Calculated properties

optB88-vdW run on WSSe (space group P-3m1, No. 164), free-standing 2D crystal, 1 layer (remark: doubtful) finished: electron affinity = 3.55 eV
DFT (LDA) run on TlI (thallium iodide) (space group Cmcm, No. 63), free-standing 2D crystal, 3 layers finished: electron affinity = 3.32 eV; vs measured: TlI (Cmcm): electron affinity 3 eV (p-type)